Ga4TeSe3 (P21/m) was studied in r2SCAN+D3(BJ), where its a equals 6.632 angstrom, its unit cell dimension b equals 3.839 angstrom and its lattice constant c equals 16.45 angstrom.
CsC2N5 (C2/c) was studied in r2SCAN, where its a equals 8.424 angstrom, its unit cell dimension b equals 11.10 angstrom, its lattice constant c equals 6.902 angstrom, its crystal density equals 2.719 g/cm³, its average nearest-neighbour interatomic distance equals 1.524 angstrom and its lattice parameter β (conventional cell) equals 120.7 °.
Within r2SCAN, AuTi (P4/mmm) is found to have an a of 2.898 angstrom and a lattice constant c of 3.980 angstrom.
Ta on the Pd site (Ta(Pd)) in pyrite-type PdN2 (1-in-16 replacement) was studied in r2SCAN, where its a equals 4.988 angstrom, its ⟨d_NN⟩ (dopant site, 6-fold coordination) equals 2.150 angstrom and its lattice volume change on a per-atom basis equals -1.715 %.
HfTi3Mn2 (P4/mmm) was studied in r2SCAN, where its a equals 3.016 angstrom, its lattice constant c equals 10.06 angstrom, its crystal density equals 7.835 g/cm³, its average nearest-neighbour interatomic distance equals 2.613 angstrom and its average distance from Hf to its 12 nearest neighbors equals 3.042 angstrom.
Within r2SCAN, ZnCuPt2Sc4 (R-3m) is found to have an a of 4.637 angstrom, a lattice constant c of 22.71 angstrom, a crystal density of 8.233 g/cm³, an average nearest-neighbour interatomic distance of 2.815 angstrom and a shortest interatomic distance d_min of 2.794 angstrom.
Within r2SCAN+rVV10, PtTaS2Se2 (P3m1) is found to have an a of 3.526 angstrom and a lattice constant c of 11.67 angstrom.
V3Cr4 (R3m) was studied in r2SCAN, where its a equals 4.066 angstrom and its lattice constant c equals 17.64 angstrom.
Ti3C2Si MAX phase was studied in r2SCAN, where its a equals 3.067 angstrom and its lattice constant c equals 17.68 angstrom. In the lab, it shows a = 3.067, c = 17.671 Å (312 MAX phase).
Within r2SCAN, B substituting for Ge in Ba2GeP2 (P21/c) (1 in 8) is found to have an a of 8.584 angstrom, a unit cell dimension b of 9.591 angstrom, a lattice constant c of 7.493 angstrom, a ⟨d_NN⟩ (dopant site, 3-fold coordination) of 2.002 angstrom and a lattice volume change on a per-atom basis of -1.171 %.
Within PBEsol, Al on the W site (Al(W)) in D019 Co3W (1-in-6 replacement) is found to have an a of 5.029 angstrom, a lattice constant c of 4.041 angstrom, a ⟨d_NN⟩ (dopant site, 12-fold coordination) of 2.520 angstrom and a lattice volume change on a per-atom basis of -0.747 %.
Within PBEsol, Ni6Pt (R-3m) is found to have an a of 2.547 angstrom, a lattice constant c of 42.33 angstrom, a crystal density of 11.47 g/cm³, an average nearest-neighbour interatomic distance of 2.452 angstrom and a shortest interatomic distance d_min of 2.432 angstrom.
A (010) slab of Nb2C (film thickness ~8 Å) was studied in PBEsol, where its a equals 4.949 angstrom, its unit cell dimension b equals 10.87 angstrom, its average nearest-neighbour interatomic distance equals 2.112 angstrom and its height difference Δz between the highest and lowest atoms equals 6.118 angstrom.
Within r2SCAN, Pt2Ca3Ge3 (P21/m) is found to have an a of 4.365 angstrom, a unit cell dimension b of 14.53 angstrom and a lattice constant c of 5.738 angstrom.
Ru on the Co site (Ru(Co)) in Co2Pu (Fd-3m) (1-in-16 replacement) was studied in PBEsol (remark: doubtful), where its a equals 6.952 angstrom, its ⟨d_NN⟩ (dopant site, 6-fold coordination) equals 2.529 angstrom and its lattice volume change on a per-atom basis equals 1.293 %.
Ba on the Cs site (Ba(Cs)) (site 2 of 2) in Cs3As2Cl9 (P-3m1) (1-in-6 replacement) was studied in HSE06, where its a equals 7.817 angstrom, its lattice constant c equals 9.060 angstrom and its lattice volume change on a per-atom basis equals 3.205 %.